Formula & Space group & System & Method & Remark & Substitution energy E_sub [eV] \\
\hline
V2IrCoGe2 & Pm & iridium-site nickel (Ni_Ir) (site 3 of 4), 1 in 8 & hybrid DFT (HSE06) & doubtful: it includes the strain energy of another functional's geometry & 1.52 \\
HfTaNb2S8 & - & sulfur-site selenium (Se_S) (next to 2 Nb and 1 Ta) in a sheet, 1 in 24 & DFT (r2SCAN) & - & 0.37 \\
ordered Cd0.5Hg0.5S0.5Se0.5 & Pm & cadmium-site magnesium (Mg_Cd) (site 1 of 2), 1 in 8 & hybrid DFT (HSE06) & doubtful: it includes the strain energy of another functional's geometry & -1.41 \\
CaMg8 & I4/mmm & magnesium-site lithium (Li_Mg) (next to 1 Ca and 11 Mg), 1 in 24 & DFT (PBEsol) & - & -0.02 \\
TiAu4 & C2/m & titanium-site cobalt (Co_Ti), 1 in 6 & DFT (PBEsol) & - & 2.41 \\
AgAlS2 (silver aluminium sulfide) & P3m1 & silver-site cobalt (Co_Ag), 1 in 9 & DFT (LDA) & doubtful: it includes the strain energy of another functional's geometry & 1.50 \\
tetragonal PTO & - & lead-site silicon (Si_Pb), 1 in 8 & r2SCAN+rVV10 & - & 0.90 \\
TiNb3Co8 & P3m1 & Sn substituting for Nb (next to 12 Co and 4 Nb), 1 in 9 & DFT (r2SCAN) & doubtful & 0.22 \\
Ca4LuB3O10 & Cm & Si substituting for B (site 2 of 2), 1 in 6 & hybrid DFT (HSE06) & doubtful: the cell isn't fully relaxed & 2.34 \\
Nb2WAlC2 & P6_3mc & aluminum-site tin (Sn_Al), 1 in 8 & PET-OMat-S (machine-learned potential) & - & 0.70 \\
La4Ag3Zn & P4/mmm & zinc-site gold (Au_Zn), 1 in 4 & DFT (r2SCAN) & - & -0.95 \\
Cu2GeS3 & Imm2 & Cl substituting for S (next to 3 Cu and 1 Ge), 1 in 15 & DFT (PBEsol) & - & 0.44 \\
ordered In0.75Ga0.25Bi & P-43m & gallium-site aluminum (Al_Ga), 1 in 4 & hybrid DFT (HSE06) & - & -0.02 \\
Ti2O3 (titanium sesquioxide) & Immm & oxygen-site phosphorus (P_O) (site 1 of 2), 1 in 27 & DFT (LDA) & doubtful: it includes the strain energy of another functional's geometry & 6.70 \\
ordered Ga0.8Al0.2N & Imm2 & nitrogen-site carbon (C_N) (next to 4 Ga), 1 in 25 & DFT (r2SCAN) & - & 3.79 \\
La2Ru3Ni & R-3m & Hf substituting for La, 1 in 8 & optB88-vdW & doubtful: it includes the strain energy of another functional's geometry & 0.04 \\
wolframite-type magnesium tungsten oxide & P2/c & oxygen-site arsenic (As_O) (next to 1 W), 1 in 16 & DFT (PBEsol) & - & 7.35 \\
MgZn5S4Se2 & P3m1 & selenium-site iodine (I_Se) (next to 3 Mg and 1 Zn), 1 in 6 & vdW-DF2 & doubtful: it includes the strain energy of another functional's geometry & 1.56 \\
Ca4Bi2O & I4/mmm & Se substituting for Bi, 1 in 10 & r2SCAN+SOC & - & -0.66 \\
alpha-cobalt & P6_3/mmc & beryllium on a lattice site (Be_Co), 1 in 36 & DFT (r2SCAN) & - & 0.04 \\
Zr6FeAs2 & P31m & Ga substituting for As, 1 in 6 & DFT (PBEsol) & - & 1.59 \\
TeAsCl & - & chlorine-site oxygen (O_Cl) in a sheet, 1 in 12 & MACE-MPA-0 (machine-learned potential) & - & -1.22 \\
Ca3GaN & Pm-3m & nitrogen-site oxygen (O_N), 1 in 7 & DFT (LDA) & - & -3.93 \\
Pt2Si (diplatinum silicide) & P31m & silicon-site iron (Fe_Si) (9-fold site), 1 in 9 & WC & doubtful: it includes the strain energy of another functional's geometry & 2.35 \\
Sc3ZnO & P6_3/m & oxygen-site nitrogen (N_O), 1 in 6 & hybrid DFT (HSE06) & doubtful & 1.93 \\
ZrI2 & - & Cl substituting for I (site 1 of 2) in a sheet, 1 in 24 & r2SCAN+D3(BJ)-ATM & - & -0.91 \\
Co2AuSe4 & I4_1/amd & selenium-site tellurium (Te_Se), 1 in 16 & optB86b-vdW & doubtful: it includes the strain energy of another functional's geometry & 0.27 \\
reidite (zirconium orthosilicate) & - & zirconium-site titanium (Ti_Zr), 1 in 4 & DFT (PBEsol) & - & 2.23 \\
modified spinel magnesium orthosilicate & - & silicon-site bismuth (Bi_Si), 1 in 4 & TPSS & doubtful: it includes the strain energy of another functional's geometry & 7.16 \\
RuAg2Zn5 & C2/m & zinc-site gallium (Ga_Zn) (next to 4 Ru and 8 Zn), 1 in 20 & r2SCAN-L & doubtful: it includes the strain energy of another functional's geometry & 0.04 \\
Y2Pd2In & P4/mbm & palladium-site lithium (Li_Pd), 1 in 12 & hybrid DFT (HSE06) & - & 1.92 \\
pirquitasite (silver zinc tin sulfide) & I-4 & tin-site lead (Pb_Sn), 1 in 4 & PET-MAD-S 1.6 (machine-learned potential) & - & 1.06 \\